compound  case  theory  remark  minimum segregation energy over all sites, relative to the most stable bulk Mo site (negative if bound) [eV]
Sn-decorated Σ19 (116)/[1-10] STGB in BCC Mo  1.63 solute atoms per nm²  PBEsol  the same calculation in r2SCAN missed its lab check  -1.18